Calculated properties

Q: What does r2SCAN meta-GGA give for a neutral N vacancy in Mg5Ta3N8 (R-3m)?
A: The change of the net moment by a vacancy is 0.00 μB.